[r2SCAN] (010) BAs₃O₆ surface (space group P2₁, no. 4): γ_surf = 0.08 J/m^2
[r2SCAN] Cu₁₃Cd₂Sn₃ (space group I4̄m2, no. 119): K0 = 122 GPa
[r2SCAN] PrBiHf₂O₇ (space group Ima2, no. 46): enthalpy of formation = -3.21 eV/atom
[r2SCAN+rVV10] Tl₂PdAs₄Se₆S₂ (space group P1̄, no. 2): r2SCAN-BTE phonon thermal conductivity at 300 K, maximised over all directions = 0.45 W m⁻¹ K⁻¹
[phonons alone in r2SCAN, at 300 K] NiP (space group Pbca): electron mean free path λ at 300 K (r2SCAN) = 7.2 nm
[PBEsol] (110) Sc₃GaB surface (space group Pm3̄m, no. 221): γ_surf = 1.41 J/m^2
[LDA] (116) YPt₂Be₂ surface (space group I4/mmm, no. 139): γ_surf = 1.98 J/m^2
[r2SCAN] SiTe (space group R3m, no. 160): K0 = 38 GPa
[r2SCAN] SrYNiH₅ (space group P2₁/m, no. 11): net magnetic moment μ = 0.00 μB per atom
[r2SCAN] tetragonal GeP: spin polarization of the current (negative for minority spin) = 0.00 %, smallest unscreened plasma frequency for any polarisation direction = 3.12 eV, maximum plasma frequency over all directions = 9.81 eV, ρ0λ = 11.2 10⁻¹⁶ Ω m², resistivity × electron MFP, best axis = 7.9 10⁻¹⁶ Ω m², ρλ along the worst axis = 64.7 10⁻¹⁶ Ω m²
[r2SCAN+U with the gap of HSE06, with independent particles] FeOBr (space group Pmmn, no. 59): k (film, λ = 365 nm) = 0.73, real part of the film's complex refractive index at 365 nm = 2.83
[HSE06] RbKTa2O6 (space group R3m): computed energy band gap = 3.73 eV
[HSE06] GaN₅ (space group Cm, no. 8): mean atomic volume = 17.0 Å³/atom
[HSE06] orthorhombic LaGaO₃: net magnetic moment μ = 0.00 μB per atom
[r2SCAN] (202̄3) PdAg surface (space group P6₃/mmc, no. 194): workfunction = 4.73 eV
[r2SCANh] Lu2GeO5 (space group Pnnm): static dielectric constant κ = 7.6
[Boltzmann equation in PET-OMat, on a structure that the potential relaxed and DFT didn't] CuVO2 (space group R-3m), temperature: 300, grain: 50: directionally averaged lattice contribution to the thermal conductivity at 300 K (MLFF + BTE) = 16.10 W m⁻¹ K⁻¹, lattice thermal conductivity along the most conductive direction at 300 K from the Boltzmann transport equation with a machine-learned potential = 22.57 W m⁻¹ K⁻¹, lattice thermal conductivity along the least conductive direction at 300 K (BTE, machine-learned potential) = 12.87 W m⁻¹ K⁻¹, MLIP-based Boltzmann-transport lattice thermal conductivity anisotropy (highest/lowest direction) at 300 K = 1.75, average isotopically pure lattice thermal conductivity at 300 K (BTE, machine-learning potential) = 16.20 W m⁻¹ K⁻¹, mean ratio of phonon linewidth to phonon frequency at 300 K from the Boltzmann equation with MLIP force constants = 4.64 %
[r2SCAN] Mn₂Ru₄N (space group P3̄m1, no. 164): maximum local magnetic moment = 2.90 μB, volume magnetization μ0M = 0.00 T, abs((N_↑ − N_↓)/(N_↑ + N_↓)) at EF = 0.00 %, E(lowest non-FM order) − E(FM) = -198 meV per magnetic atom
[r2SCAN+rVV10] GaSbSe (space group P2/m, no. 10): net magnetic moment μ = 0.00 μB per atom
[r2SCAN+DMFT at 600 K with a fixed double counting] Fe₃Pt₇ (space group C2/m, no. 12): T_vis of a 10 nm metal film from DMFT = 17 %, Eg from paramagnetic DMFT optics = 0.0 eV, ratio of DMFT to DFT optical spectral weight up to 0.5 eV = 56 %, optical absorption coefficient α at λ = 5000 nm (DMFT) = 36.6 per μm, DMFT reflectance at 5000 nm = 87 %, α_sol (flat surface, DMFT) = 27 %
[Boltzmann equation in r2SCAN] MgOs2O6 (space group P42/mnm), temperature: 300, grain: 50: ⟨Γ/ω⟩ (phonon BTE, r2SCAN, 300 K) = 0.87 %, off-diagonal fraction κOD/κL at 300 K (BTE, r2SCAN) = 0.94 %
[HSE06] K₂S₂O₆ (space group P321, no. 150): computed energy band gap = 7.02 eV
[r2SCAN+U] NiPd₃O₆ (space group Pmc2₁, no. 26): K0 = 167 GPa
[Boltzmann equation in the hybrid HSE06] Lu2Cu3FeO6 (space group C2/m), temperature: 300, grain: 50 (remark: without scattering by spins): orientationally averaged κph at T = 300 K from the BTE with HSE06 force constants = 12.95 W m⁻¹ K⁻¹, lattice contribution to the thermal conductivity at 300 K, minimized over direction (Boltzmann equation, HSE06 hybrid functional) = 9.82 W m⁻¹ K⁻¹, ratio of κL along the most conductive direction to that along the least conductive at 300 K (Boltzmann transport, HSE06) = 1.92, κl,avg (HSE06, T = 300 K, grain size 50 nm) = 4.1 W m⁻¹ K⁻¹